At the r2SCAN+rVV10 level, UY$_3$Rb$_3$Se$_8$ (space group R$\bar{3}$m) shows a volume of 32.1 A^3/atom. According to DFT-r2SCAN, Gd$_5$O$_{10}$Te$_2$I$_3$ (space group C2/m) has a mean Bader effective charge Q$_B$ of Gd of 2.16 e, a mean Bader effective charge Q$_B$ of Te of 2.28 e, a mean Bader effective charge Q$_B$ of I of -0.67 e and a mean Bader effective charge Q$_B$ of O of -1.34 e.